Calculated properties

formula; symmetry; case; functional; remark; result
zinc blende BN; -; As_i, charge state -1, free-carrier scattering neglected, defect concentration 1 × 10²⁰ cm⁻³; r2SCAN + T-matrix and Boltzmann transport; "this method missed its lab check on dopants that give free carriers; the defect's scattering is probably a little low"; "reduction in lattice thermal conductivity at 300 K 68 %; added lattice thermal resistivity Δ(1/κ_L) at 300 K 2.7 m K/kW"
zinc-blende AlAs; F-43m; Ta on Al's site, neutral, 2 unpaired electrons, 1e20 defects/cm³; PBEsol (partly with r2SCAN force constants) + T-matrix and Boltzmann transport; "the same calculation in r2SCAN missed its lab check; leaves out scattering by the defect's spin or reorientation"; "reduction in lattice thermal conductivity at 300 K 65 %; added lattice thermal resistivity Δ(1/κ_L) at 300 K 26 m K/kW"
c-BAs; -; S_As, charge state +1, free-carrier scattering neglected, defect concentration 1 × 10²⁰ cm⁻³; r2SCAN + T-matrix and Boltzmann transport; this method missed its lab check on dopants that give free carriers; "reduction in lattice thermal conductivity at 300 K 82 %; added lattice thermal resistivity Δ(1/κ_L) at 300 K 3.2 m K/kW"
Ge; -; Fe_i, defect charge +1, spin moment 3 μ_B, concentration 1·10²⁰ cm⁻³, neglecting scattering by free electrons and holes; r2SCAN + T-matrix and Boltzmann transport; "this method missed its lab check on dopants that give free carriers; leaves out scattering by the defect's spin or reorientation; rough, as its electronic state depends on the k-points; rough, as an atom is too loosely held to be harmonic"; "reduction in lattice thermal conductivity at 300 K 45 %; added lattice thermal resistivity Δ(1/κ_L) at 300 K 14 m K/kW"
sapphire (Al2O3); -; Na_Al, q = -2, defect density 1×10²⁰ cm⁻³, without phonon-carrier scattering, orientational average; r2SCAN + T-matrix and Boltzmann transport; "this method missed its lab check on dopants that give free carriers; the defect's scattering is probably a little low"; "reduction in lattice thermal conductivity at 300 K 14 %; added lattice thermal resistivity Δ(1/κ_L) at 300 K 4.1 m K/kW"
4H-SiC; P6_3mc; F_C, 4H phase, F displaced from the C h site on relaxation, +1 charge state, 1×10²⁰ defects per cm³, without scattering by free carriers, isotropic average; r2SCAN + T-matrix and Boltzmann transport; "this method missed its lab check on dopants that give free carriers; the defect's scattering is probably a little low"; "reduction in lattice thermal conductivity at 300 K 62 %; added lattice thermal resistivity Δ(1/κ_L) at 300 K 3.8 m K/kW"
diamond (C); -; Sb_C, charge state +1, free-carrier scattering neglected, defect concentration 1 × 10²⁰ cm⁻³; r2SCAN + T-matrix and Boltzmann transport; this method missed its lab check on dopants that give free carriers; "reduction in lattice thermal conductivity at 300 K 80 %; added lattice thermal resistivity Δ(1/κ_L) at 300 K 1.8 m K/kW"
AlN; -; Ca_Al, q = -1, defect density 1×10²⁰ cm⁻³, without phonon-carrier scattering, orientational average; HSE06 (partly with r2SCAN force constants) + T-matrix and Boltzmann transport; "the same calculation in r2SCAN missed its lab check on dopants that give free carriers; the defect's scattering is probably a little low"; "reduction in lattice thermal conductivity at 300 K 53 %; added lattice thermal resistivity Δ(1/κ_L) at 300 K 3.3 m K/kW"
bixbyite In2O3; -; Nb_In, indium site of C2 point symmetry, charge q = +2, scattering from mobile carriers omitted, [defect] = 1 × 10²⁶ m⁻³; PBEsol (partly with r2SCAN force constants) + T-matrix and Boltzmann transport; "the same calculation in r2SCAN missed its lab check on dopants that give free carriers; the defect's scattering is probably a little low"; "reduction in lattice thermal conductivity at 300 K 8.7 %; added lattice thermal resistivity Δ(1/κ_L) at 300 K 7.5 m K/kW"
GaAs; -; Sr_Ga, defect charge -1, Sr in a relaxed off-site position, scattering by free carriers excluded, 1e20 defects per cm³; HSE06 (partly with r2SCAN force constants) + T-matrix and Boltzmann transport; "the same calculation in r2SCAN missed its lab check on dopants that give free carriers; the defect's scattering is probably a little low; from a small supercell, whose images affect the defect strongly"; "reduction in lattice thermal conductivity at 300 K 61 %; added lattice thermal resistivity Δ(1/κ_L) at 300 K 34 m K/kW"
wurtzite GaN; P63mc; F on N's site, neutral, F relaxed off the site, like an interstitial beside a vacancy, 1e20 defects/cm³, averaged over directions; HSE06 (partly with r2SCAN force constants) + T-matrix and Boltzmann transport; "the same calculation in r2SCAN missed its lab check; rough, as an atom is too loosely held to be harmonic"; "reduction in lattice thermal conductivity at 300 K 67 %; added lattice thermal resistivity Δ(1/κ_L) at 300 K 8.6 m K/kW"
InAs; -; Cl_As, charge state +2, free-carrier scattering neglected, defect concentration 1 × 10²⁰ cm⁻³; HSE06 (partly with r2SCAN force constants) + T-matrix and Boltzmann transport; "the same calculation in r2SCAN missed its lab check on dopants that give free carriers; the defect's scattering is probably a little low"; "reduction in lattice thermal conductivity at 300 K 62 %; added lattice thermal resistivity Δ(1/κ_L) at 300 K 59 m K/kW"
rhombohedral ZnInGaO4; R3m; Se_O, ordered configuration, O site (1 Ga, 3 Zn neighbors), charge state q = 0, n_def = 1 × 10²⁰ cm⁻³, direction-averaged; PBEsol (partly with r2SCAN force constants) + T-matrix and Boltzmann transport; "the same calculation in r2SCAN missed its lab check; the real, disordered material conducts heat much less well; probably a little high, from the phonon mesh"; "reduction in lattice thermal conductivity at 300 K 22 %; added lattice thermal resistivity Δ(1/κ_L) at 300 K 12 m K/kW"
GaP; -; C_Ga, charge state +1, free-carrier scattering neglected, defect concentration 1 × 10²⁰ cm⁻³; PBEsol (partly with r2SCAN force constants) + T-matrix and Boltzmann transport; "the same calculation in r2SCAN missed its lab check on dopants that give free carriers; the defect's scattering is probably a little low"; "reduction in lattice thermal conductivity at 300 K 46 %; added lattice thermal resistivity Δ(1/κ_L) at 300 K 8.7 m K/kW"
zinc-blende AlP; F-43m; H on P's site, charge +2, H relaxed off the site, no free-carrier scattering, 1e20 defects/cm³; r2SCAN + T-matrix and Boltzmann transport; "this method missed its lab check on dopants that give free carriers; the defect's scattering is probably a little low"; "reduction in lattice thermal conductivity at 300 K 61 %; added lattice thermal resistivity Δ(1/κ_L) at 300 K 15 m K/kW"
zinc blende GeSi; -; Pb_Si, ordered structure, neutral charge state, defect concentration 1×10²⁰ cm⁻³; PBEsol (partly with r2SCAN force constants) + T-matrix and Boltzmann transport; "the same calculation in r2SCAN missed its lab check; the real, disordered material conducts heat much less well"; "reduction in lattice thermal conductivity at 300 K 65 %; added lattice thermal resistivity Δ(1/κ_L) at 300 K 17 m K/kW"
β-Si3N4; -; As_i, q = +2, S = 1/2, no electron-phonon scattering, defect density 1e20 cm⁻³, orientational average; HSE06 (partly with r2SCAN force constants) + T-matrix and Boltzmann transport; "the same calculation in r2SCAN missed its lab check on dopants that give free carriers; the defect's scattering is probably a little low; leaves out scattering by the defect's spin or reorientation; this method makes the pure crystal's conductivity far too high; a defect's relative effect may be much too large; rough, as an atom is too loosely held to be harmonic"; reduction in lattice thermal conductivity at 300 K 41 %
monoclinic Ga2O3; -; N_O, threefold-coordinated O site with two tetrahedral Ga neighbors, +1 charge state, N displaced off-site, free-carrier scattering neglected, defect concentration 1×10²⁰ cm⁻³, directionally averaged; r2SCAN + T-matrix and Boltzmann transport; "this method missed its lab check on dopants that give free carriers; the defect's scattering is probably a little low; probably a little high, from the phonon mesh"; "reduction in lattice thermal conductivity at 300 K 11 %; added lattice thermal resistivity Δ(1/κ_L) at 300 K 6.4 m K/kW"
MgO; -; S_O, neutral, defect concentration 1 × 10²⁰ cm⁻³; r2SCAN + T-matrix and Boltzmann transport; this method missed its lab check; "reduction in lattice thermal conductivity at 300 K 21 %; added lattice thermal resistivity Δ(1/κ_L) at 300 K 5.1 m K/kW"
Si; -; Mn_Si, charge q = 0, 2S = 3, n_def = 1×10²⁰ cm⁻³; r2SCAN + T-matrix and Boltzmann transport; "this method missed its lab check; leaves out scattering by the defect's spin or reorientation; rough, as its electronic state depends on the k-points; sensitive to a small gap between the defect's levels"; "reduction in lattice thermal conductivity at 300 K 76 %; added lattice thermal resistivity Δ(1/κ_L) at 300 K 20 m K/kW"